Q: What does rev-vdW-DF2//r2SCAN+rVV10 give for the reaction O-H* + O-Hf(NEtMe)3* → (O)2Hf(NEtMe)2* + HNEtMe (later ligand exchange; following O-H* + Hf(NEtMe)4 → O-Hf(NEtMe)3* + HNEtMe; the grafted Hf is bonded to two O of the surface) on hydroxylated monoclinic ZrO2(-111), with 4.5 bridging OH per nm² (1.33 nm² cell) (remark: not checked against measurements)?
A: The reaction energy to separated products at the most favorable site found is 0.72 eV and the ΔE_rxn (adsorbed products, before desorption) is 0.71 eV.

Q: What does RPBE//r2SCAN+rVV10 give for the etch step *RuOF2 + *F → RuOF3(g) (the Ru is an adatom, and takes F from the terrace) on Ru(0001) + 1.0 F nm⁻² (terrace) (1.01 nm² surface cell) (remark: not checked against measurements; the open-shell product is less sure)?
A: The reaction energy with the separated products as the final state is 3.17 eV, the product desorption energy is 2.63 eV and the desorption energy of the gaseous product from its lowest adsorbed form found is 3.04 eV.

Task: estimate the RPBE//r2SCAN+rVV10 result for the etch step (*Si)SiBr3 → *SiBr + SiBr2(g) (SiBr2 leaving) on Si(111) terminated with one H per outermost Si atom (1.15 nm² surface cell) (remark: not checked against measurements).
Answer: surface reaction energy before product desorption 0.93 eV

Q: What does r2SCAN on r2SCAN+rVV10 geometries give for the reaction Si-O + NH3 → Si-NH2 + H-O of one molecule with one Si-O bond in SiOCN glass (H atomic fraction 11%, model stoichiometry Si40O40N18C10H14) (lowest-lying among such bonds considered) (remark: the same calculation in r2SCAN+rVV10 missed its lab check on reaction energies; the glass is a bond-switching model)?
A: The reaction energy ΔE referenced to the isolated molecule and the bare glass, negative if favorable is -0.72 eV.